DFT results

r2SCAN predicts that the point defect Pb_In (next to 4 P) in orthorhombic In4P3As (I212121) (6.25% Pb-doped) has a unit-cell edge length a of 5.990 Å, a b lattice parameter of 5.992 Å, a lattice parameter c of 23.90 Å, an avg. dopant–NN distance (4 neighbors) of 2.713 Å and a change in average atomic volume of 1.502 %.
r2SCAN predicts that the point defect Al_B in cubic CuBC4N4 (P-43m) (on 1 of 4 sublattice sites) has a computed largest gap near EF of 3.251 eV and a computed HOMO-LUMO gap of 3.251 eV.
HSE06 gives orthorhombic B5P2AsSb2 (Imm2) a computed energy gap of 1.16 eV.
PBEsol gives the point defect V_Zn^0 (site 2 of 2) in orthorhombic Zn3BeS2Se2 (Cmm2) (vs. pure elements, 32 atoms/cell) an E_f of 3.49 eV.
r2SCAN predicts that a (110)-oriented tetragonal NbHf2CN2 surface (I4mm) (6.7 Å slab) has an electronic density of states near the Fermi level (within about 0.2 eV) of 0.273 states/eV per atom.
PBEsol predicts that monoclinic intermetallic Ta4MnNb5Ni2 (C2/m) has a vL (polycrystal) of 5.023 km s⁻¹, a speed of sound (shear waves, polycrystal) of 2.412 km s⁻¹ and a θD from the mean sound velocity of 320.0 K.
HISS+SOC predicts that the (10-11) facet of trigonal strontium osmium oxide (SrOs2O6) (P-31m) (3.4 Å slab) (remark: doubtful: it includes the strain energy of another functional's geometry) has a surface energy σ of 0.66 J/m2.
AM05 gives the point defect Nb_Hf in tetragonal intermetallic CaHfIr (P4/nmm) (on 1 of 8 sublattice sites) an electronic density of states near the Fermi level (within about 0.4 eV) of 0.884 states/eV per atom.
r2SCAN predicts that KLaYMnO5 (Imm2) has an average distance between La and its 7 nearest neighbours of 2.450 Å.
PET-OMat-S (machine-learned potential) predicts that the point defect Ta_Zr in rhombohedral intermetallic Zr2PdAl3 (R-3m) (on 1 of 8 sublattice sites) has an energy of substitution of 0.86 eV.
MGGAC gives a (110)-oriented cubic Mg2Ge surface (11.2 Å slab) a valence band maximum below the vacuum level of 4.33 eV.
r2SCAN+D3(BJ) predicts that the point defect V_S^0 (next to 3 In and 1 Sn) in rhombohedral tin indium gold sulfide (Sn2In3AuS8) (R3m) (vs. pure elements, 28 atoms/cell) has an E_f of 1.73 eV.